Simulation summary

crystal; system; theory; remark; adsorption energy, with more negative values meaning stronger binding [eV]; adsorption energy relative to that on the clean surface (positive = destabilized) [eV]
PF3-precovered Ru(0001) (2.9 PF3 per nm²) with adsorbed NH3; supercell area of 1.02 nm²; optB88-vdW//rev-vdW-DF2; the same calculation in rev-vdW-DF2 missed its lab check on clean surfaces; -1.38; -0.21